First-principles data

Task: estimate the r2SCAN+U result for Ti<sub>3</sub>SnO<sub>8</sub> (Immm).
Answer: volume 10.9 Å³/atom

Q: What does r2SCAN+rVV10 give for Ga<sub>2</sub>GeTe (P-4m2)?
A: The net moment is 0.00 μB/atom.

Task: estimate the hybrid DFT (HSE06) result for K<sub>3</sub>Nb(O<sub>2</sub>)<sub>4</sub> (I-42m).
Answer: calculated least direct gap 4.77 eV

Q: What does r2SCAN+rVV10 give for a neutral Hg vacancy defect in Mg<sub>3</sub>HgSe<sub>4</sub> (P-43m)?
A: The change of the net moment by a vacancy is 2 μB.

Task: estimate the r2SCAN+rVV10 result for the (3-2-12) surface of Th3Pd4 (R-3).
Answer: work function 3.45 eV

Task: estimate the DFT (r2SCAN) result for the (11-20) surface of InAlSe3 (P61).
Answer: adsorption energy of whole H2 in r2SCAN -0.09 eV

Task: estimate the DFT (r2SCAN) result for the (11-20) surface plane of Ba<sub>3</sub>ZnO<sub>4</sub> (R-3c).
Answer: surface energy 0.75 J/m2

Task: estimate the DFT (r2SCAN) result for Ba<sub>3</sub>Mo<sub>2</sub>O<sub>8</sub> (C2/c).
Answer: density 5.45 g/cm³, energy above competing phases 79 meV/atom and cohesive energy 5.76 eV/atom

Q: What does a fit to the RPA's screening (on r2SCAN's bands) give for In3Al8SbP12 (P1)?
A: The inverse range of the screening is 1.19 Å⁻¹.

Task: estimate the DFT (r2SCAN) result for a neutral O vacancy defect in LaMnO(AsO<sub>4</sub>) (P-1).
Answer: change of the net moment by a vacancy 0.00 μB

Task: estimate the DFT (r2SCAN) result for the (11-20) surface of C40 TaSi2 (P6422).
Answer: surface energy 2.28 J/m2

Task: estimate the r2SCAN+U result for Cu<sub>16</sub>In<sub>7</sub>RhO<sub>32</sub> (C2).
Answer: shear modulus 68 GPa and Young's modulus 180 GPa